Computed values

Formula & Symmetry & System & Theory & Remark & Result \\
\hline
monoclinic Ga$_{2}$O$_{3}$ & - & Cd at the Ga position, at the Ga site with 6 O neighbors (average distance 2.00 Å), spin moment 1 μB in the 0 charge state and 0 μB in the -1 charge state & HISS & the host also self-traps holes; such values missed their lab check & E$_{em}$^vert (h⁺ capture, initial q = -1) 0.44 eV; E$_{opt}$ (vertical), hole photoionization to the valence band from charge 0 2.78 eV \\
rutile TiO2 & P42/mnm & Au on Ti's site, net spin 1 μB at charge 0 and 0 μB at charge -1, in a metastable form at charge 0 and -1 & HISS & one charge is never the lowest (negative U); depends on the cell's size; a lower state was found; such values missed their lab check & vertical luminescence energy for conduction-band electron capture, initial defect charge 0 1.04 eV; vertical electron photoionization energy of the defect in charge state -1 3.04 eV \\
AlN & - & Au at the Al position, M$_{tot}$ = 2 μ_B at q = +2, M$_{tot}$ = 3 μ_B at q = +1 & DD-r2SCAN & such values missed their lab check & vertical luminescence energy for conduction-band electron capture, initial defect charge +2 5.44 eV; E$_{opt}$ (vertical), hole photoionization to the valence band from charge +2 1.21 eV \\
4H-SiC & - & complex formed by a C self-interstitial and a C self-interstitial, M$_{tot}$ = 1 μ_B at q = +1, M$_{tot}$ = 0 μ_B at q = 0 & HSE06 & such energies were too low in their lab check & vertical luminescence energy for conduction-band electron capture, initial defect charge +1 1.90 eV; vertical electron photoionization energy of the defect in charge state 0 2.86 eV; E$_{em}$^vert (h⁺ capture, initial q = 0) 0.28 eV; E$_{opt}$ (vertical), hole photoionization to the valence band from charge +1 1.24 eV \\
zinc-blende GaAs & F-43m & interstitial Rh, net spin 2 μB at charge +1 and 1 μB at charge 0 & DD-r2SCAN & such values missed their lab check & vertical luminescence energy for conduction-band electron capture, initial defect charge +1 0.39 eV; vertical electron photoionization energy of the defect in charge state 0 0.77 eV; E$_{em}$^vert (h⁺ capture, initial q = 0) 0.58 eV; E$_{opt}$ (vertical), hole photoionization to the valence band from charge +1 0.96 eV \\
MgO & - & Hg at the Mg position, M$_{tot}$ = 1 μ_B at q = +1, M$_{tot}$ = 0 μ_B at q = 0 & DD-r2SCAN & such values missed their lab check & vertical luminescence energy for conduction-band electron capture, initial defect charge +1 5.49 eV; vertical electron photoionization energy of the defect in charge state 0 7.82 eV; E$_{em}$^vert (h⁺ capture, initial q = 0) 0.80 eV; E$_{opt}$ (vertical), hole photoionization to the valence band from charge +1 3.14 eV \\
β-Si$_{3}$N$_{4}$ & - & complex formed by a Si-on-N antisite defect and an interstitial H atom, N site type: 3 × Si at mean 1.73 Å, spin polarization 0 μB at q = +2 and 1 μB at q = +1, metastable minimum used for q = +1 & HISS & one charge is never the lowest (negative U); the pair isn't bound at some charges; such values missed their lab check & vertical luminescence energy for conduction-band electron capture, initial defect charge +2 1.94 eV; vertical electron photoionization energy of the defect in charge state +1 4.71 eV; E$_{em}$^vert (h⁺ capture, initial q = +1) 1.91 eV; E$_{opt}$ (vertical), hole photoionization to the valence band from charge +2 4.68 eV \\
baddeleyite (ZrO$_{2}$) & - & C at the O position, at the O site with 4 Zr neighbors (average distance 2.21 Å), spin moment 1 μB in the -1 charge state and 0 μB in the -2 charge state & r²SCAN & one charge is never the lowest (negative U); such energies were too low in their lab check & vertical luminescence energy for conduction-band electron capture, initial defect charge -1 1.18 eV; vertical electron photoionization energy of the defect in charge state -2 2.90 eV \\